DFT results

formula & case & functional & remark & result \\
\hline
Al(N(CH3)2)3 adsorbed on Al/Sc-terminated Al3Sc(111) precovered with 3.4 N(CH3)2 per nm² & 2.03 nm² cell & rev-vdW-DF2 & this method missed its lab check on clean surfaces & adsorption energy E_ads (negative = bound) -0.58 eV \\
clean AlN(10-10) with adsorbed W(CO)6 & coverage 1.08 per nm², intact & RPBE-D3//r²SCAN+rVV10 & not checked against measurements; at best metastable, as a reacted form is lower in r2SCAN+rVV10; a bond of the surface opens & adsorption energy (negative if bound) -3.02 eV \\
Al(MeCp) adsorbed on Al-terminated D023-ZrAl3(110) & - & rev-vdW-DF2 & this method missed its lab check & adsorption energy E_ads (negative = bound) -1.91 eV; E_f [reference phases: Al(s), CH4(g), H2(g)] 5.32 eV \\
RuO4 on a free-standing WS2 monolayer & coverage 0.72 per nm², intact & ωB97M-V//r²SCAN+rVV10 & not checked against measurements & adsorption energy (negative if bound) -0.39 eV \\
Ir(EtCp)(chd) adsorbed on Ir(111) precovered with 3.7 NH per nm² & 1.61 nm² cell, chd: 1,3-cyclohexadiene & r²SCAN+rVV10//rev-vdW-DF2 & the same calculation in rev-vdW-DF2 missed its lab check on clean surfaces; the layer has a lower arrangement that the search missed; the search may have missed a lower arrangement of the layer & adsorption energy E_ads (negative = bound) -1.16 eV \\
adsorption system of XeF2 on hydroxylated In2O3(111) (bixbyite), 3.4 bridging OH nm^-2 & coverage 0.56 per nm², intact & rev-vdW-DF2//r²SCAN+rVV10 & not checked against measurements; at best metastable, as a reacted form is lower in r2SCAN+rVV10 & adsorption energy (negative if bound) -0.56 eV \\
H2 on NH-precovered Rh(111) (7.9 NH/nm²) & 1.01 nm² cell & optB88-vdW//rev-vdW-DF2 & the same calculation in rev-vdW-DF2 missed its lab check on clean surfaces & adsorption energy E_ads (negative = bound) -0.12 eV \\
MeOH adsorbed on β-Si3N4(10-10) with 4.5 NH2 and 4.5 NH per nm² & coverage 0.76 per nm², intact & rev-vdW-DF2//r²SCAN+rVV10 & not checked against measurements & adsorption energy (negative if bound) -0.65 eV \\